compound; space group; system; functional; electron affinity [eV]
Ir3Si7 (211); Im-3m; terminated by half a plane of Si, with 2 Si beneath, from the bulk band edges; DFT (r2SCAN); 4.2